Computed values

AMSET in r2SCAN with spin-orbit coupling gives TlInSe2 [P63/mmc] (temperature: 600, carriers: electrons, doping: 19) an AMSET electron drift mobility at T = 600 K of 31 cm² V⁻¹ s⁻¹ and a Seebeck coefficient calculated with AMSET at 600 K and an electron concentration of 10¹⁹ cm⁻³ of -385 uV/K.